Compound	Symmetry	System	Method	Result	lab value
Bi₂O₃	C2/m, no. 12	-	r2SCANh, of the electrons alone, at long wavelengths	refractive index anisotropy (Δn) 0.130; refractive index n 2.537	Bi2O3 (cubic): refractive index = 2.42 (at 589 nm)
Ca₈Mg₂NiPt	Imm2, no. 44	wavelength: 633, thickness: 10	r2SCAN, for the best-conducting or the mean polarisation	lowest plasmon excitation energy (polarization-averaged or polarized along the best-conducting direction) 9.72 eV	-
C15 LaMg₂	Fd3̄m, no. 227	spin-orbit: if heavy	isotropic Eliashberg theory in r2SCAN	T_c (iso. Eliashberg, r2SCAN, incl. any SOC correction) 1.1 K	-
ScGaO₃	R3c, no. 161	-	G0W0@r2SCAN (with r2SCAN's spin-orbit coupling added)	calculated G0W0+SOC direct band gap 6.23 eV; calculated G₀W₀+SOC gap difference E_g(direct) − E_g(fundamental) 0.00 eV	-